According to r2SCAN+rVV10, K2SnSe3 (No. 2) has a mass density of 3.68 g/cm3, an energy relative to competing phases of 7 meV per atom and a cohesion energy of 3.27 eV atom⁻¹. In experiments on it, the density is 3.53 g/cm³ (triclinic, single crystal, calculated from X-ray cell).